Simulation summary

ordered TiI1.5Cl1.5 (Amm2, #38); r2SCAN+U+rVV10; VB1–VB2 splitting in the spin channel of the VBM 0.00 eV